Simulation summary

| Compound | Symmetry | Functional | Result |
|---|---|---|---|
| wurtzite MnO | P63mc | r2SCAN+U | spin polarisation of the current along its most favourable direction 0.00 %; maximal altermagnetic spin-splitting energy 0.00 eV; average altermagnetic spin splitting 0.000 eV; energy of the lowest non-altermagnetic order relative to the lowest altermagnetic order -46.0 meV per magnetic atom |
| Mo9Ge | P21/c | r²SCAN | formation enthalpy 0.0 eV/atom |